Simulation summary

At the ωB97M-V/SMD//B3LYP-D4 level, the intermediate that forms as H2SO4 cleaves the Mo–O bond of an aqueous MoO2(OH)-OMoO2OH cluster representing MoO3 (3 further explicit waters, etchant at 1 mol/L, its parts already together, a path on which the metal first binds the new group; at this point: with the bond whole and a new group other than water on the metal) shows a Wiberg index of the scissile Mo–O bond to the leaving group of 0.71, an IAO charge on the central Mo atom of 1.87 e and an intrinsic atomic orbital (IAO) charge of the departing oxygen of -0.77 e.
According to ωB97M-V/SMD//B3LYP-D4, the first activated complex formed when an aqueous HF2⁻ ion breaks the molybdenum–oxygen bond of the MoO3 model compound MoO2(OH)-OMoO2OH (3 further explicit waters, etchant at 1 mol/L, a path on which the metal first binds the new group; at this point: Mo-F forms and H transfer) has a Wiberg index of the scissile Mo–O bond to the leaving group of 0.76, an IAO charge on the central Mo atom of 1.93 e, an intrinsic atomic orbital (IAO) charge of the departing oxygen of -0.82 e and a WBI of the forming Mo–F bond of 0.13.
At the ωB97M-V/SMD//B3LYP-D4 level, the transition state in the aqueous cleavage of the Mo-O bond of MoO2(OH)-OMoO2OH (a cluster model of MoO3) by water (helped by NH3) (3 further explicit waters, etchant at 1 mol/L, hydrolysis; at this point: Mo-O breaks and H transfer) shows a Wiberg index of the scissile Mo–O bond to the leaving group of 0.11, an IAO charge on the central Mo atom of 1.90 e and an intrinsic atomic orbital (IAO) charge of the departing oxygen of -0.79 e.
At the ωB97M-V/SMD//B3LYP-D4 level, the first transition state in the aqueous cleavage of the Mo-O bond of MoO2(OH)-OMoO2OH (a cluster model of MoO3) by two HF (3 further explicit waters, etchant at 1 mol/L, its parts already together, a path on which the metal first binds the new group; at this point: Mo-F forms) shows a Wiberg index of the scissile Mo–O bond to the leaving group of 0.80, an IAO charge on the central Mo atom of 1.94 e, an intrinsic atomic orbital (IAO) charge of the departing oxygen of -0.81 e and a WBI of the forming Mo–F bond of 0.04.